Calculated properties

## AgPd2MgCa3 (space group Cmcm)
r2SCAN, at 300 K with vibrations results
volume at 300 K with vibrations by r2SCAN: 24.34 Å³ per atom

## CdZn2I6 (space group Pc)
r2SCAN+rVV10 results
theoretical band gap: 3.4 eV